First-principles data

Calculations on Hf2Co2PdAl5 in P4/mbm with r2SCAN yield an interband ε2 (0.5 eV) of 60, an interband ε2 (0.75 eV) of 49, an interband ε2 (1 eV) of 45, an interband ε2 (1.25 eV) of 38, an interband ε2 (1.5 eV) of 32 and an interband ε2 (2 eV) of 21.

With r2SCAN, we obtain for monoclinic SbAsO4 in C2/c a hole mass (at 5° from c) of 2.1 m_e, a hole mass (along b) of 7.9 m_e and a hole mass (at 5° from the normal to the bc plane) of 26 m_e.

Calculations on Nb2Co2Ir in P4/mbm with r2SCAN yield an interband ε2 (3 eV) of 30 and an interband ε2 (5 eV) of 12.

Calculations on monoclinic PdPtAl2 in P21 with r2SCAN yield a computed band gap of 0.00 eV.

With r2SCAN, we obtain for NaBH4 in Pnma a mean Bader charge (Na) of 0.90 e, a mean Bader charge (B) of 1.80 e and a mean Bader charge (H) of -0.67 e.

With r2SCAN+rVV10, we obtain for tetragonal Ce2AsTe3 in P-4m2 a states at the Fermi level per eV per atom of its element (Ce 5d) of 0.059, a states at the Fermi level per eV per atom of its element (Ce 4f) of 0.49, a states at the Fermi level per eV per atom of its element (As 4s) of 0.024, a states at the Fermi level per eV per atom of its element (As 4p) of 0.38, a states at the Fermi level per eV per atom of its element (Te 5s) of 0.010 and a states at the Fermi level per eV per atom of its element (Te 5p) of 0.10.

With r2SCAN, we obtain for rhombohedral Sr2NiRuZn6 in R-3m a mean Bader charge (Sr) of 1.41 e, a mean Bader charge (Ni) of -0.69 e, a mean Bader charge (Ru) of -1.06 e and a mean Bader charge (Zn) of -0.18 e.

With r2SCAN, we obtain for Ca2Ti2SnO8 in C2/m an electron density of states mass of 4.9 m_e, an effective density of conduction states at 300 K of 2.7e+20 per cm³, a distance to the next conduction band of 0.17 eV, a hole mass of 4.2 m_e, a hole density of states mass of 9.2 m_e and an effective density of valence states at 300 K of 7e+20 per cm³.

Calculations on tetragonal W5Mo4Cr in P4/mmm with r2SCAN yield an interband ε2 (0.5 eV) of 123, an interband ε2 (0.75 eV) of 71, an interband ε2 (1 eV) of 41, an interband ε2 (1.25 eV) of 31, an interband ε2 (1.5 eV) of 27 and an interband ε2 (2 eV) of 23.

With r2SCAN+rVV10, we obtain for monoclinic La6P3SeS2 in C2/m a plasma frequency of 4.12 eV, a rms Fermi velocity of 6.84 ×10⁵ m/s, a resistivity times mean free path of 20.5 ×10⁻¹⁶ Ω m², a lowest plasma frequency of 3.99 eV, a highest plasma frequency of 4.27 eV and a resistivity times mean free path along best axis of 19.6 ×10⁻¹⁶ Ω m².

Calculations on tetragonal Pt3ZnAl2 in P4/mmm with r2SCAN yield a reflectance (450 nm) of 46 %, a reflectance (550 nm) of 45 %, a reflectance (633 nm) of 52 % and a reflectance (650 nm) of 54 %.

Calculations on tetragonal CaIrSi3 in I4mm with r2SCAN yield a mean Bader basin volume (Ca) of 12.9 Å³, a mean Bader basin volume (Ir) of 27.4 Å³ and a mean Bader basin volume (Si) of 15.4 Å³.

Calculations on Cs4Rb3KH8 in R-3m with r2SCAN+rVV10 yield a nearest neighbours (K–H) of 2.92 Å, a nearest neighbours (Rb–H) of 2.97 Å and a nearest neighbours (Cs–H) of 3.11 Å.

With r2SCAN, we obtain for orthorhombic Nd2CuO4 in Cmce a mean electron effective mass of 1.90 m_e.

With r2SCAN, we obtain for tetragonal HfZrRh in I4mm a states at the Fermi level per eV per atom of its element (Hf 5d) of 0.56, a states at the Fermi level per eV per atom of its element (Zr 4d) of 0.60 and a states at the Fermi level per eV per atom of its element (Rh 4d) of 0.57.

With r2SCAN shifted to the HSE06 gap, we obtain for rhombohedral LiTl2Np3O12 in R-3m a refractive index at 589 nm (across c) of 2.38 and a refractive index at 589 nm (along c) of 2.16.

With r2SCAN, we obtain for Sr2SmCu2TaO8 in P4/mmm a net moment without 4f moments of 0.00 μB per formula unit.

With r2SCAN, we obtain for ZrNiIr in Imma a shear modulus of 97.1 GPa, a Young's modulus of 254 GPa, a Poisson ratio of 0.31, a density of 12.4 g/cm³, a hydrostatic bulk modulus of 224 GPa and a universal anisotropy index of 0.20.

With r2SCAN, we obtain for LaTaN2 in R-3m a daylight through a 10 nm film of 50 %, a width of hyperbolic range of 0.00 eV and a mean interband ε2 from 800 to 2500 nm of 25.

With r2SCAN, we obtain for hexagonal LaMgGa4 in P6/mmm a formation energy of -0.50 eV/atom.

With r2SCAN+rVV10, we obtain for tetragonal BaPtSb in I41md a mean Bader basin volume (Ba) of 26.3 Å³, a mean Bader basin volume (Pt) of 30.0 Å³ and a mean Bader basin volume (Sb) of 29.8 Å³.

Calculations on tetragonal K2NiRhF6 in I4/mmm with r2SCAN+U yield an electrons per atom (filled shells, K 3p) of 6.0, a band centre from the valence band top (filled shells, K 3p) of -13.03 eV, an electrons per atom (filled shells, Ni 3d) of 8.1, a band centre from the valence band top (filled shells, Ni 3d) of -3.75 eV, an electrons per atom (filled shells, Rh 4d) of 7.5 and a band centre from the valence band top (filled shells, Rh 4d) of -1.23 eV.

Calculations on tetragonal CeSb in P4/mmm with r2SCAN+rVV10 yield a mean Bader charge (Ce) of 1.29 e and a mean Bader charge (Sb) of -1.29 e.

Calculations on Y3Mg5 in Cmmm with r2SCAN yield an elastic constant (C11) of 56.5 GPa, an elastic constant (C12) of 34.2 GPa, an elastic constant (C13) of 36.1 GPa, an elastic constant (C22) of 90.3 GPa, an elastic constant (C23) of 4.7 GPa and an elastic constant (C33) of 85.6 GPa.